First-principles data

formula & symmetry & system & method & remark & result \\
\hline
titanium monoxide (TiO) & P$\bar{6}$m2 & (11$\bar{2}$0) facet, film thickness 7.0 Å & DFT-LDA & - & DOS near E$_{F}$ (about ±0.2 eV) 0.879 states/eV per atom \\
1T-VS2 & P-3m1 & sheet, 4 layers & DFT (r2SCAN) & - & DOS near E$_{F}$ (about ±0.2 eV) 0.734 states/eV per atom \\
W3Ge2Si4 & C2/m & (010) surface, 4.6 Å film & RPBE & - & DOS near E$_{F}$ (about ±0.2 eV) 0.754 states/eV per atom \\
PdTiSi$_{2}$ & Pmn2$_{1}$ & (100) facet, film thickness 3.9 Å & DFT (PBE) & - & DOS near E$_{F}$ (about ±0.2 eV) 0.682 states/eV per atom \\
ZnAgCa & C2/m & (001) facet, film thickness 5.3 Å & DFT (PBEsol) & - & DOS near E$_{F}$ (about ±0.2 eV) 0.533 states/eV per atom \\
TiGeSi & C2/c & - & DFT (r2SCAN) & - & DOS near E$_{F}$ (about ±0.2 eV) 0.344 states/eV per atom \\
CaGa3Si & I4mm & - & DFT (PBE) & - & DOS near E$_{F}$ (about ±0.2 eV) 0.271 states/eV per atom \\
NiGdSi & P4/nmm & (100) facet, film thickness 4.0 Å & DFT (PBEsol) & doubtful & DOS near E$_{F}$ (about ±0.2 eV) 1.106 states/eV per atom; spin polarization near the Fermi level -19.37 % \\
Al$_{3}$NiPt & P3m1 & (11$\bar{2}$0) facet, film thickness 4.2 Å & DFT (PBE) & - & DOS near E$_{F}$ (about ±0.2 eV) 0.661 states/eV per atom \\
L10 NiFe & P4/mmm & (110) surface, 8.9 Å film & DFT (PBEsol) & doubtful: the k-mesh, or the interpolation on it, may be too coarse & DOS near E$_{F}$ (about ±0.2 eV) 0.868 states/eV per atom; spin polarization near the Fermi level -68.66 % \\
Tl2VCS & P-6m2 & (11-20) surface, 6.9 Å film & DFT-LDA & doubtful & DOS near E$_{F}$ (about ±0.2 eV) 0.503 states/eV per atom; spin polarization near the Fermi level 47.10 % \\
ordered Cd$_{0.5}$Zn$_{0.5}$ & P$\bar{6}$m2 & (11$\bar{2}$0) facet, film thickness 8.7 Å & PW91 & - & DOS near E$_{F}$ (about ±0.2 eV) 0.410 states/eV per atom \\
BiPt$_{2}$Lu$_{2}$Sb & R3m & (11$\bar{2}$0) facet, film thickness 4.6 Å & DFT (PBE) & doubtful & DOS near E$_{F}$ (about ±0.2 eV) 0.099 states/eV per atom \\
WTaSi$_{4}$ & C2/m & (100) facet, film thickness 16.0 Å & DFT (PBEsol) & - & DOS near E$_{F}$ (about ±0.2 eV) 0.423 states/eV per atom \\
bcc molybdenum & - & (110) facet, film thickness 19.9 Å & DFT (r2SCAN) & - & DOS near E$_{F}$ (about ±0.2 eV) 0.652 states/eV per atom \\
tantalum disilicide (TaSi$_{2}$) & I4/mmm & (101) facet, film thickness 9.1 Å & DFT-LDA & - & DOS near E$_{F}$ (about ±0.2 eV) 0.515 states/eV per atom \\
AuHf$_{2}$ & - & (001)-oriented film, approximately 12 Å thick, with Mn on the outermost Hf sites & DFT (PBEsol) & - & DOS near E$_{F}$ (about ±0.2 eV) 0.734 states/eV per atom; spin polarization near the Fermi level -34.52 %; maximum local spin moment 4.095 Bohr magnetons \\
beta-Sn & I41/amd & (110) surface, 8.2 Å film & RPBE & doubtful: the k-mesh, or the interpolation on it, may be too coarse & DOS near E$_{F}$ (about ±0.2 eV) 0.716 states/eV per atom \\
Sn$_{2}$Al$_{2}$FeMn & P$\bar{4}$m2 & (001) facet, film thickness 12.0 Å & DFT (PBEsol) & - & DOS near E$_{F}$ (about ±0.2 eV) 0.670 states/eV per atom; spin polarization near the Fermi level -58.48 %; maximum local spin moment 2.209 Bohr magnetons \\
La2Co3 & Cmce & (110) surface, 6.4 Å film & DFT (r2SCAN) & - & DOS near E$_{F}$ (about ±0.2 eV) 0.894 states/eV per atom; spin polarization near the Fermi level -43.68 %; maximum local spin moment 1.663 Bohr magnetons \\
MoTiSi$_{2}$ & P2$_{1}$/m & (100) facet, film thickness 9.7 Å & vdW-DF-cx & - & DOS near E$_{F}$ (about ±0.2 eV) 0.701 states/eV per atom \\
FeO & P42/mmc & (101) surface, 7.3 Å film & revPBE & not the ground state & DOS near E$_{F}$ (about ±0.2 eV) 0.697 states/eV per atom; spin polarization near the Fermi level -81.31 %; maximum local spin moment 3.133 Bohr magnetons \\
SnGe & R-3m & - & DFT (PBEsol) & doubtful & DOS near E$_{F}$ (about ±0.2 eV) 0.067 states/eV per atom \\
orthorhombic osmium diboride & - & (100) facet, film thickness 8.6 Å & DFT (PBEsol) & - & DOS near E$_{F}$ (about ±0.2 eV) 0.231 states/eV per atom \\